Bi2FeF8 (C2/m, No. 12) by r²SCAN+U+rVV10 => main component Vzz of the EFG tensor at Bi -16.4 ×10²¹ V/m², asymmetry parameter of the electric field gradient at Bi 0.32, Bi NQCC (absolute value) 167 MHz, highest Bi NQR frequency 27.6 MHz, main component Vzz of the EFG tensor at Fe 20.0 ×10²¹ V/m², asymmetry parameter of the electric field gradient at Fe 0.36
Ca4CdF10 (R-3m, No. 166) by r²SCAN => main component Vzz of the EFG tensor at Cd -0.136 ×10²¹ V/m², asymmetry parameter of the electric field gradient at Cd 0.00
Lu3SCl7 (P3m1) by r²SCAN+rVV10 => main component Vzz of the EFG tensor at Lu 5.88 ×10²¹ V/m², asymmetry parameter of the electric field gradient at Lu 0.49, Lu NQCC (absolute value) 497 MHz, highest Lu NQR frequency 104 MHz, main component Vzz of the EFG tensor at S -0.149 ×10²¹ V/m², asymmetry parameter of the electric field gradient at S 0.00
Ni4PdPt3 (P4/mmm, No. 123) by r²SCAN => main component Vzz of the EFG tensor at Pd -1.64 ×10²¹ V/m², asymmetry parameter of the electric field gradient at Pd 0.00, Pd NQCC (absolute value) 26.2 MHz, highest Pd NQR frequency 7.87 MHz
Li4RhH5 (I4/mmm) by r²SCAN => main component Vzz of the EFG tensor at Li 0.18 ×10²¹ V/m², asymmetry parameter of the electric field gradient at Li 0.06, Li NQCC (absolute value) 0.170 MHz, highest Li NQR frequency 0.085 MHz, main component Vzz of the EFG tensor at Rh -2.77 ×10²¹ V/m², asymmetry parameter of the electric field gradient at Rh 0.00
Mg12Zn2In5 (C2/m, No. 12) by r²SCAN => main component Vzz of the EFG tensor at Zn 2.13 ×10²¹ V/m², asymmetry parameter of the electric field gradient at Zn 0.64, Zn NQCC (absolute value) 6.29 MHz, highest Zn NQR frequency 1.77 MHz
Fe2PaTiO6 (P1) by r²SCAN+U => main component Vzz of the EFG tensor at Ti 4.76 ×10²¹ V/m², asymmetry parameter of the electric field gradient at Ti 0.07, Ti NQCC (absolute value) 28.4 MHz, highest Ti NQR frequency 6.09 MHz
Na2UPu2S6 (C2/m, No. 12) by r²SCAN+rVV10 => main component Vzz of the EFG tensor at Na -0.123 ×10²¹ V/m², asymmetry parameter of the electric field gradient at Na 0.24, Na NQCC (absolute value) 0.310 MHz, highest Na NQR frequency 0.156 MHz
Y5Rh4Zn (P4/mmm, No. 123) by r²SCAN => main component Vzz of the EFG tensor at Zn 2.63 ×10²¹ V/m², asymmetry parameter of the electric field gradient at Zn 0.00, Zn NQCC (absolute value) 7.75 MHz, highest Zn NQR frequency 2.32 MHz
Rb3AsO4 (Pnma) by r²SCAN => main component Vzz of the EFG tensor at As 1.04 ×10²¹ V/m², asymmetry parameter of the electric field gradient at As 0.87, As NQCC (absolute value) 7.79 MHz, highest As NQR frequency 4.36 MHz
SrMg2ZnSn (I4mm) by r²SCAN => main component Vzz of the EFG tensor at Sn 4.95 ×10²¹ V/m², asymmetry parameter of the electric field gradient at Sn 0.00
Mg2Ir2Zn (Immm, No. 71) by r²SCAN => main component Vzz of the EFG tensor at Mg -1.82 ×10²¹ V/m², asymmetry parameter of the electric field gradient at Mg 0.60, Mg NQCC (absolute value) 8.76 MHz, highest Mg NQR frequency 2.48 MHz, main component Vzz of the EFG tensor at Zn 11.4 ×10²¹ V/m², asymmetry parameter of the electric field gradient at Zn 0.75
Na2MgSn (P63/mmc) by r²SCAN => main component Vzz of the EFG tensor at Na -0.35 ×10²¹ V/m², asymmetry parameter of the electric field gradient at Na 0.00, Na NQCC (absolute value) 0.874 MHz, highest Na NQR frequency 0.437 MHz, main component Vzz of the EFG tensor at Mg 2.95 ×10²¹ V/m², asymmetry parameter of the electric field gradient at Mg 0.00
LaFeGeN (P4/nmm, No. 129) by r²SCAN => main component Vzz of the EFG tensor at La -3.41 ×10²¹ V/m², asymmetry parameter of the electric field gradient at La 0.00, La NQCC (absolute value) 17.0 MHz, highest La NQR frequency 3.64 MHz, main component Vzz of the EFG tensor at Fe -1.86 ×10²¹ V/m², asymmetry parameter of the electric field gradient at Fe 0.00
HoRh2Si2 (I4/mmm, No. 139) by r²SCAN => main component Vzz of the EFG tensor at Rh -1.35 ×10²¹ V/m², asymmetry parameter of the electric field gradient at Rh 0.00, main component Vzz of the EFG tensor at Si 0.61 ×10²¹ V/m², asymmetry parameter of the electric field gradient at Si 0.00
Sc3Ru2Ge (P4/mmm) by r²SCAN => main component Vzz of the EFG tensor at Ru 2.84 ×10²¹ V/m², asymmetry parameter of the electric field gradient at Ru 0.00, Ru NQCC (absolute value) 31.5 MHz, highest Ru NQR frequency 9.46 MHz, main component Vzz of the EFG tensor at Ge -2.40 ×10²¹ V/m², asymmetry parameter of the electric field gradient at Ge 0.00